DFT results

crystal & space group & method & remark & result \\
\hline
MgPb3Sn2Se6 & P3m1 & GGA-PBEsol & - & elastic stiffness coefficient c44 44.74 GPa; VRH Poisson's ratio 0.275; polycrystalline longitudinal sound velocity 3.670 km/s; shear sound speed (polycrystalline) 2.044 km/s; elastic Debye temperature θD 227.6 K \\
GaCu2Ag & P4/mmm & HSE & - & elastic stiffness coefficient c44 74.50 GPa \\
Ag3Ni4 & I4/mmm, no. 139 & PET-OMat-S (machine-learned potential) & - & elastic stiffness coefficient c44 67.65 GPa; VRH Poisson's ratio 0.352; polycrystalline longitudinal sound velocity 4.454 km/s; shear sound speed (polycrystalline) 2.126 km/s; elastic Debye temperature θD 297.6 K \\
Cd5Hg2Se2Te5 & R3m & Stillinger-Weber (force field) & - & elastic stiffness coefficient c44 18.09 GPa; VRH Poisson's ratio 0.307; polycrystalline longitudinal sound velocity 3.324 km/s; shear sound speed (polycrystalline) 1.754 km/s; elastic Debye temperature θD 183.7 K \\
Ti2TaNbNi2Al10 & I4/mmm & MACE-MPA-0 (machine-learned potential) & - & elastic stiffness coefficient c44 76.07 GPa; VRH Poisson's ratio 0.293; polycrystalline longitudinal sound velocity 6.620 km/s; shear sound speed (polycrystalline) 3.583 km/s; elastic Debye temperature θD 481.4 K \\
TlCuTe2 & P-4m2, no. 115 & r²SCAN & - & elastic stiffness coefficient c44 23.70 GPa; VRH Poisson's ratio 0.332; polycrystalline longitudinal sound velocity 3.101 km/s; shear sound speed (polycrystalline) 1.554 km/s; elastic Debye temperature θD 164.3 K \\
GaAu2Fe & Fm-3m, no. 225 & PET-OMat-S (machine-learned potential) & not the ground state & elastic stiffness coefficient c44 35.30 GPa; VRH Poisson's ratio 0.440; polycrystalline longitudinal sound velocity 3.188 km/s; shear sound speed (polycrystalline) 1.047 km/s; elastic Debye temperature θD 140.4 K \\
Al4BN4As & R3m, no. 160 & MACE-MPA-0 (machine-learned potential) & - & elastic stiffness coefficient c44 3.19 GPa; VRH Poisson's ratio 0.395 \\
NiPt7 & Fm-3m, no. 225 & GGA-PBEsol & - & elastic stiffness coefficient c44 102.4 GPa; largest atomic spin magnetic moment 0.904 Bohr magnetons; VRH Poisson's ratio 0.360; polycrystalline longitudinal sound velocity 4.401 km/s; shear sound speed (polycrystalline) 2.059 km/s; elastic Debye temperature θD 282.7 K \\
WPt4Ag3 & I4/mmm & EAM (force field) & - & elastic stiffness coefficient c44 56.81 GPa; VRH Poisson's ratio 0.385; polycrystalline longitudinal sound velocity 3.640 km/s; shear sound speed (polycrystalline) 1.575 km/s; elastic Debye temperature θD 211.3 K \\
Co8Ir & I4/mmm, no. 139 & PET-OMat-S (machine-learned potential) & - & elastic stiffness coefficient c44 139.3 GPa; VRH Poisson's ratio 0.256; polycrystalline longitudinal sound velocity 5.213 km/s; shear sound speed (polycrystalline) 2.984 km/s; elastic Debye temperature θD 439.3 K \\
SnSi6CGe6 & R3m, no. 160 & MACE-MPA-0 (machine-learned potential) & - & elastic stiffness coefficient c44 28.31 GPa; VRH Poisson's ratio 0.299; Vickers hardness HV from an empirical formula 5.194 GPa; polycrystalline longitudinal sound velocity 5.380 km/s; shear sound speed (polycrystalline) 2.881 km/s; elastic Debye temperature θD 347.0 K \\
NiCo4RuAl4 & P4/mmm, no. 123 & PET-OMat-S (machine-learned potential) & - & elastic stiffness coefficient c44 130.3 GPa; VRH Poisson's ratio 0.273; polycrystalline longitudinal sound velocity 6.570 km/s; shear sound speed (polycrystalline) 3.670 km/s; elastic Debye temperature θD 532.5 K \\
Be2Cd3Te5 & R3m, no. 160 & SevenNet-l3i5 (machine-learned potential) & - & elastic stiffness coefficient c44 13.05 GPa; VRH Poisson's ratio 0.335; polycrystalline longitudinal sound velocity 3.313 km/s; shear sound speed (polycrystalline) 1.649 km/s; elastic Debye temperature θD 175.5 K \\
Ca2AuO2Cl & R-3m & MACE-MPA-0+D3(BJ) (machine-learned potential) & - & elastic stiffness coefficient c44 16.02 GPa; VRH Poisson's ratio 0.357; polycrystalline longitudinal sound velocity 4.353 km/s; shear sound speed (polycrystalline) 2.055 km/s; elastic Debye temperature θD 258.5 K \\
Ac2HfN2Te2 & I4/mmm & SevenNet-0 (machine-learned potential) & - & elastic stiffness coefficient c44 19.77 GPa; VRH Poisson's ratio 0.326; polycrystalline longitudinal sound velocity 3.834 km/s; shear sound speed (polycrystalline) 1.948 km/s; elastic Debye temperature θD 227.4 K \\